Computed values

When the reactant complex of the gas-phase ligand exchange TaCp(CO)4 + Al(CH3)3 → Ta(CH3)(CO)4 + Al(CH3)2Cp (singlet) is calculated with ωB97X-D3(BJ), the Ta–C separation for the bond that undergoes scission in the reaction is 2.38 Å, the MBO of the Ta–C bond that breaks in the reaction is 1.95, the Al–C separation for the bond that undergoes scission in the reaction is 1.97 Å, the MBO of the Al–C bond that breaks in the reaction is 1.04, the r(Ta–C) for the bond made in the reaction is 4.63 Å and the Mayer bond order of the Ta–C bond formed in the reaction is 0.00.
When the gas-phase protolysis TaH3Cp2 + HBr → TaH3CpBr + CpH is calculated with ωB97X-D3(BJ), the Ta–C interatomic distance for the bond that reacts in the first reactant is 2.38 Å, the Mayer bond order of the first reactant's reacting tantalum–carbon bond is 2.00, the atomic charge of Ta in the first reactant from Hirshfeld population analysis is 0.25 e, the second reactant's reacting H–Br bond length is 1.42 Å and the MBO of the reacting H–Br bond in reactant 2 is 0.99.
We ran ωB97X-D3(BJ) on the exchange reaction Ta(CH3)3Cl2(g) + AlCl3(g) → Ta(CH3)2Cl3(g) + Al(CH3)Cl2(g) and found that its Ta–C interatomic distance for the bond that reacts in the first reactant is 2.14 Å, its Mayer bond order of the first reactant's reacting tantalum–carbon bond is 1.10, its atomic charge of Ta in the first reactant from Hirshfeld population analysis is 0.68 e, its second reactant's reacting Al–Cl bond length is 2.07 Å, its MBO of the reacting Al–Cl bond in reactant 2 is 1.27 and its Hirshfeld charge on Al in the second reactant is 0.54 e.
We ran ωB97X-D3(BJ) on the transition state for the gas-phase ligand-exchange reaction TaH(CH3)2Cl2 + SiH4 → TaH2(CH3)Cl2 + SiH3CH3 (singlet path) and found that its interatomic distance R(Ta-C) of the cleaving bond is 2.34 Å, its Mayer bond order of the breaking Ta–C bond is 0.61, its interatomic distance R(Si-H) of the cleaving bond is 1.64 Å, its Mayer bond order of the breaking Si–H bond is 0.45, its d(Ta–H) of the forming bond is 1.85 Å and its Ta–H Mayer bond order (forming bond) is 0.45.